monoclinic Ca2MnBr6 [C2/m], two-dimensional crystal, N = 2 layers
functional: rVV10
magnetic moment: 0.56 μB/atom

CsTlTeSe2 [C2/m], (010) surface, 8.1 Å film
functional: r2SCAN
electron affinity: 3.61 eV